formula	case	method	remark	result
helium–antimony neutral-atom pair in isolation	b = 0 trajectory on the lowest electronic state found, as a function of relative translational energy	scalar-relativistic ωB97M-V	not checked against measurements	distance of closest approach r0 at E = 1 eV 2.131 Å; distance of closest approach r0 at E = 3 eV 1.574 Å; distance of closest approach r0 at E = 10 eV 1.206 Å; distance of closest approach r0 at E = 30 eV 0.947 Å; distance of closest approach r0 at E = 100 eV 0.681 Å; distance of closest approach r0 at E = 300 eV 0.4611 Å
copper–bromine neutral-atom pair in isolation	b = 0 trajectory on the lowest electronic state found, as a function of relative translational energy	scalar-relativistic PBE0	not checked against measurements	distance of closest approach r0 at E = 1000 eV 0.581 Å; distance of closest approach r0 at E = 3000 eV 0.4041 Å
silver–osmium neutral-atom pair in isolation	b = 0 trajectory on the lowest electronic state found, as a function of relative translational energy	scalar-relativistic PBE0	not checked against measurements	distance of closest approach r0 at E = 300 eV 0.969 Å; distance of closest approach r0 at E = 1000 eV 0.736 Å; distance of closest approach r0 at E = 3000 eV 0.542 Å
an isolated pair of neutral N and La atoms	lowest electronic state found, head-on collision, by centre-of-mass energy	scalar-relativistic CCSD(T)	not checked against measurements	distance of closest approach r0 at E = 1 eV 1.388 Å; distance of closest approach r0 at E = 3 eV 1.349 Å; distance of closest approach r0 at E = 10 eV 1.255 Å; distance of closest approach r0 at E = 30 eV 1.112 Å; distance of closest approach r0 at E = 100 eV 0.905 Å; distance of closest approach r0 at E = 300 eV 0.678 Å